Computed values

| Formula | Symmetry | Method | Result |
|---|---|---|---|
| C12H17NO4S | #4 | r2SCAN+rVV10 | formation energy relative to the convex hull 212 meV per atom; crystal binding energy relative to isolated atoms 4.59 eV per atom; density 1.56 g cm⁻³ |
| Pb4Y3BiO14 | R-3m | r2SCAN | r2SCAN Eg w/o SOC 1.79 eV |
| Sr2Cu2NpS5 | #12 | r2SCAN | maximum spin moment within an atomic sphere 3.00 Bohr magnetons |
| YSc2Au4Zn | R-3m | r2SCAN | unscreened Drude plasma energy 3.50 eV; lowest of the three principal unscreened plasma energies 3.31 eV; lowest plasmon energy 11.94 eV; −ε1/ε2 at 633 nm 0.90; solar absorptance αs (opaque) 36 %; visible transmittance T_vis at a film thickness of 10 nm 40 % |
| Sc8GeSe4S3 | #166 | r2SCAN | bulk resistivity times mean free path along the axis where the product is largest 28.8 ×10⁻¹⁶ Ω m² |
| Sr2Mn2O5 | #55 | r2SCAN+U | average Bader volume per Sr atom 15.4 Å^3; average Bader volume per Mn atom 9.3 Å^3; average Bader volume per O atom 12.8 Å^3 |
| PbBi2NiO6 | #146 | HSE06 | magnitude of the largest Ni magnetic moment within atomic spheres 1.72 Bohr magnetons |
| Hg3UTe2Br6 | C2/m | r2SCAN+U | EFG Vzz (Te) -35.2 ×10²¹ V/m²; EFG asymmetry parameter η at the Te site 0.49 |
| BaMnCr2O8 | #164 | r2SCAN+U | average manganese spin moment with its induced spin polarisation included 5 Bohr magnetons |
| G-phase Ta6Co16Ge7 | - | r2SCAN | N(EF) including spin-orbit coupling 0.55 per eV per atom |
| TiFeCo2 | #123 | r2SCAN | average Bader volume per Ti atom 9.4 Å^3; average Bader volume per Fe atom 11.9 Å^3; average Bader volume per Co atom 14.0 Å^3 |
| ScCuGe | #189 | r2SCAN | interband ε2 at 3 eV 17; interband ε2 at 5 eV 11 |
| MgPt3Ga3 | R-3 | r2SCAN | shortest Pt–Ga bond length 2.51 Å; shortest Mg–Pt bond length 2.74 Å |
| La2MnN4 | #62 | r2SCAN | Mn magnetic moment 0.80 Bohr magnetons |
| TlVI4 | #2 | HSE06 | calculated minimum direct band gap 1.17 eV |
| AgMn2InSe4 | #121 | r2SCAN+rVV10 | slope of Eg versus pressure 38.5 meV/GPa; calculated bandgap volume deformation potential αV -2.09 eV; calculated volume deformation potential of the minimum direct band gap -2.09 eV; volume scaling exponent of the magnetic moment 0.21; bulk modulus B 54.3 GPa |
| Mg6NiAg2 | #189 | r2SCAN | volume 19 Å3/atom |
| La3GaOS5 | #62 | r2SCAN | 11 component of the elastic stiffness tensor in Voigt notation 123 GPa; 12 component of the elastic stiffness tensor in Voigt notation 48.5 GPa; 13 component of the elastic stiffness tensor in Voigt notation 41.0 GPa; 22 component of the elastic stiffness tensor in Voigt notation 141 GPa; 23 component of the elastic stiffness tensor in Voigt notation 55.7 GPa; 33 component of the elastic stiffness tensor in Voigt notation 129 GPa |
| AgBiO2 | #194 | r2SCAN | me* (DOS) 0.47 m_e; effective density of states at the conduction band edge at 300 K 8.2e+18 per cm³; gap to the next-higher conduction band 0.34 eV; hole mass 1.3 m_e; hole density-of-states effective mass 2.0 m_e; effective density of states at the valence band edge at 300 K 7.3e+19 per cm³ |
| Ir5Al | #65 | r2SCAN | plasma frequency 4.50 eV; rms Fermi velocity ⟨v_F²⟩^(1/2) 3.70 ×10⁵ m/s; ρ·λ 9.85 ×10⁻¹⁶ Ω m²; ħω_p,min 3.45 eV; largest intraband plasma frequency 5.03 eV; resistivity–mean free path product along the best axis 8.07 ×10⁻¹⁶ Ω m² |
| Sc3Ni2RhSn3 | #189 | r2SCAN | unscreened Drude plasma energy 2.99 eV; lowest of the three principal unscreened plasma energies 1.22 eV; lowest plasmon energy 15.28 eV; solar absorptance αs (opaque) 48 %; visible transmittance T_vis at a film thickness of 10 nm 19 %; energy width ΔE of the hyperbolic window 0.45 eV |
| CaPd9Bi2 | #123 | r2SCAN | EFG Vzz (Ca) 0.75 ×10²¹ V/m²; EFG asymmetry parameter η at the Ca site 0.00; Ca NQCC (absolute value) 0.739 MHz; maximum calcium nuclear quadrupole resonance (NQR) frequency 0.158 MHz; EFG Vzz (Bi) -0.42 ×10²¹ V/m²; EFG asymmetry parameter η at the Bi site 0.00 |
| MgGa4Al | #191 | r2SCAN | EFG Vzz (Mg) -0.64 ×10²¹ V/m²; EFG asymmetry parameter η at the Mg site 0.05; Mg NQCC (absolute value) 3.07 MHz; maximum magnesium nuclear quadrupole resonance (NQR) frequency 0.922 MHz; EFG Vzz (Ga) 2.47 ×10²¹ V/m²; EFG asymmetry parameter η at the Ga site 0.12 |
| LaFeTh2N5 | I4/mcm | r2SCAN | EFG Vzz (Th) -30.9 ×10²¹ V/m²; EFG asymmetry parameter η at the Th site 0.34; Th NQCC (absolute value) 2323 MHz; maximum thorium nuclear quadrupole resonance (NQR) frequency 682 MHz |